Calculated properties

With GGA-PBE, we obtain for beta-PtZr a density of electronic states g(E) within roughly 0.2 eV on either side of the Fermi level of 1.018 states/eV per atom and an average Fermi velocity of 5.522 10⁵ m/s.
With DFT-LDA, we obtain for SbB₃N₄ [Pmm2, no. 25] (same cell size and shape as AlB₃N₄) a density of electronic states g(E) within roughly 0.2 eV on either side of the Fermi level of 0.364 states/eV per atom.
With PBE+U, we obtain for TiNbO₄ [P4/mmm, no. 123] a density of electronic states g(E) within roughly 0.2 eV on either side of the Fermi level of 0.480 states/eV per atom, a degree of spin polarisation around E_F of 98.91 % and a maximum local spin moment of 0.707 μ_B.
Calculations on SnZnCu₂O₄ [P3̄m1, no. 164] (under biaxial strain of -2.4% in the (0001) plane) with PBE+U (remark: doubtful: the smearing may have much effect on the result) yield a density of electronic states g(E) within roughly 0.2 eV on either side of the Fermi level of 0.577 states/eV per atom and a maximum local spin moment of 0.000 μ_B.
Calculations on Al₂Zn [P3̄m1, no. 164] (under biaxial strain of -1% in the (0001) plane) with GGA-PBE yield a density of electronic states g(E) within roughly 0.2 eV on either side of the Fermi level of 0.353 states/eV per atom, an average Fermi velocity of 12.68 10⁵ m/s, a strain energy of 2.053 meV/atom and an average in-plane stress (σ_xx + σ_yy)/2 (tensile > 0) of -2.153 GPa.
Calculations on MoW [Cmme, no. 67] (under biaxial strain of +2% in the (010) plane) with WC yield a density of electronic states g(E) within roughly 0.2 eV on either side of the Fermi level of 0.581 states/eV per atom and an average Fermi velocity of 6.992 10⁵ m/s.
Calculations on SnCdTi₄C₂ [P6̄m2, no. 187] (under biaxial strain of +2.4% in the (0001) plane) with rSCAN yield a density of electronic states g(E) within roughly 0.2 eV on either side of the Fermi level of 0.361 states/eV per atom.
Calculations on NbPtSe₂Te₂ [P3m1, no. 156] with r2SCAN+rVV10 yield a density of electronic states g(E) within roughly 0.2 eV on either side of the Fermi level of 0.548 states/eV per atom.